DFT (r2SCAN) gives YOF in Fddd, No. 70 an avg. Bader vol. (Y) of 12.6 Å³, an avg. Bader vol. (O) of 15.1 Å³ and an avg. Bader vol. (F) of 15.5 Å³.
DFT (r2SCAN) gives La4AlSn3 in Pmm2, No. 25 an ω_p of 2.06 eV, a root-mean-square Fermi velocity of 3.13 ×10⁵ m/s, an electrical resistivity times electron MFP of 39.7 ×10⁻¹⁶ Ω m², a lowest free-carrier plasma energy of 0.82 eV, an ω_p,max of 3.21 eV and a ρλ along the most favorable axis of 17.0 ×10⁻¹⁶ Ω m².
DFT (r2SCAN) predicts that CsCmMo2O8 in Pccm, No. 49 has a magnitude of the Cm spin magnetic moment with spin-orbit coupling of 6.25 μ_B.
r2SCAN+U predicts that Cr4V2O9 in P-3c1 has an electron density-of-states effective mass of 11 mₑ, a 300 K effective density of conduction-band states N_C of 9.5e+20 cm⁻³, an energy separation to the next conduction band of the same spin of 0.00 eV, a hole effective mass m_p* of 24 mₑ, a density of states effective mass of holes of 26 mₑ and a VB effective density of states at 300 K of 3.4e+21 cm⁻³.
r2SCAN+rVV10 predicts that RbTlB2Br8 in R-3 has a convex hull distance ΔE_hull of 6 meV atom⁻¹, a cohesive energy of the solid of 3.19 eV per atom, a mass per unit volume of 4.33 g/cm3 and a SOC-corrected formation energy of -0.869 eV per atom.
DFT (r2SCAN) predicts that CdRhF6 in R-3, No. 148 has an occupation n_4d per Cd atom of 9.9, a Cd 4d-band center vs. VBM (occupied states) of -6.31 eV, an occupation n_4d per Rh atom of 6.6, a Rh 4d-band center vs. VBM (occupied states) of -3.26 eV, an occupation n_2p per F atom of 5.6 and a F 2p-band center vs. VBM (occupied states) of -3.74 eV.
DFT (r2SCAN) gives TcAl4 in Cm, No. 8 a mean Bader effective charge Q_B of Tc of -4.46 e and a mean Bader effective charge Q_B of Al of 1.11 e.
r2SCAN+rVV10 predicts that As2Se2S in P-1, No. 2 has a convex hull distance ΔE_hull of 97 meV atom⁻¹, a cohesive energy of the solid of 2.98 eV per atom and a mass per unit volume of 4.26 g/cm3.
r2SCAN+rVV10 gives C17H15N3O4S in P-1, No. 2 a convex hull distance ΔE_hull of 319 meV atom⁻¹, a cohesive energy of the solid of 4.98 eV per atom and a mass per unit volume of 1.57 g/cm3.
DFT (r2SCAN) predicts that Rh5CuZn4 in P4/mmm, No. 123 has a ΔE_f of -0.3 eV per atom.
DFT (r2SCAN) gives Hf2Ni3AgAl2 in P3m1, No. 156 a Hf 5d partial density of states at the Fermi level per eV per Hf atom of 0.42, a Ni 3d partial density of states at the Fermi level per eV per Ni atom of 0.19, an Ag 4d partial density of states at the Fermi level per eV per Ag atom of 0.038 and an Al 3p partial density of states at the Fermi level per eV per Al atom of 0.19.
r2SCAN+U gives FeTiV4O12 in C2, No. 5 an avg. Bader vol. (Fe) of 10.6 Å³, an avg. Bader vol. (Ti) of 6.8 Å³, an avg. Bader vol. (V) of 7.7 Å³ and an avg. Bader vol. (O) of 15.9 Å³.